Simulation summary

AuRb₂I₅ (I4mm, No. 107); r2SCAN+rVV10; formation energy per atom -0.89 eV atom⁻¹